Simulation summary

Task: estimate the r2SCAN+D3(BJ) result for Sb₄S₃Se₃ (P2₁/m) (-1% biaxial strain in the (001) plane).
Answer: mean electron effective mass 0.34 m_e

Q: What does GGA-PBE give for Si (C2/m) (+1.2% uniaxial strain along [100]) (remark: doubtful)?
A: The mean electron effective mass is 0.30 m_e.
When unstrained Si (phase not stated) is measured, the electron mass is 0.19 m_e (smallest effective mass).

Q: What does GGA-PBE give for InAlN₂ (P-6m2)?
A: The mean electron effective mass is 0.13 m_e.

Task: estimate the r²SCAN result for Ag3VO4 (C2/c) (-2.25% biaxial strain in the (001) plane, other dimensions held).
Answer: mean electron effective mass 1.31 m_e

Task: estimate the GGA-PBEsol result for Sr₂HfZrO₆ (C2/m).
Answer: mean electron effective mass 0.60 m_e

Q: What does GGA-PBEsol give for SiGeO4 (P21/c)?
A: The mean electron effective mass is 0.33 m_e.

Task: estimate the GGA-PBEsol result for Ge₂SiN₄ (Pm).
Answer: mean electron effective mass 0.33 m_e

Q: What does GGA-PBEsol give for Bi₂FeAlO₆ (R-3) (+2% biaxial strain in the (0001) plane) (remark: doubtful)?
A: The mean electron effective mass is 3.00 m_e.

Q: What does GGA-PBEsol give for ZrGeSi₂O₈ (P3m1)?
A: The mean electron effective mass is 0.68 m_e.

Q: What does GGA-PBEsol give for GeSn2N4 (P21/m)?
A: The mean electron effective mass is 0.13 m_e.

Q: What does MS2 give for InScN₂ (P3m1)?
A: The mean electron effective mass is 0.19 m_e.

Task: estimate the GGA-PBEsol result for Cu₂GaInO₄ (P-3m1).
Answer: mean electron effective mass 0.46 m_e

Q: What does r²SCAN give for cubic CaSnO₃?
A: The mean electron effective mass is 0.25 m_e.

Q: What does GLLB-SC give for ideal β-cristobalite GeO₂?
A: The mean electron effective mass is 0.38 m_e.

Task: estimate the GGA-PBE result for PbNb₂O₆ (R3) (-1% biaxial strain in the (0001) plane) (remark: doubtful).
Answer: mean electron effective mass 4.91 m_e

Task: estimate the r²SCAN result for orthorhombic tridymite (SiO₂) (C222₁) (+1% uniaxial strain along [100]).
Answer: mean electron effective mass 0.55 m_e
In the lab, SiO2 (amorphous) shows an electron mass of 0.5 m_e (film, tunnelling effective mass, thermally grown thin oxide, Fowler-Nordheim tunnelling).

Q: What does rev-vdW-DF2 give for Ge₂STe (Cm) (-2.4% uniaxial strain along [100]) (remark: doubtful)?
A: The mean electron effective mass is 0.18 m_e.

Task: estimate the GGA-PBE result for a two-dimensional structure of InSe.
Answer: mean electron effective mass 0.18 m_e

Task: estimate the GGA-PBEsol result for BaNi₂V₂O₈ (R-3).
Answer: mean electron effective mass 4.44 m_e

Task: estimate the PBEsol+D3 result for CO2 (C2/c).
Answer: mean electron effective mass 0.95 m_e

Q: What does rev-vdW-DF2 give for ZnSn₃O₄ (P4mm) (at 1 GPa) (remark: doubtful)?
A: The mean electron effective mass is 0.53 m_e.

Task: estimate the GGA-PBE result for Sc₂BiAlO₆ (P-6m2) (at 16 GPa) (remark: doubtful).
Answer: mean electron effective mass 0.78 m_e

Q: What does PBEsol+D3(BJ) give for TlAlPAs (R3m)?
A: The mean electron effective mass is 0.04 m_e.

Q: What does RPBE give for NaYS2 (R-3m)?
A: The mean electron effective mass is 0.62 m_e.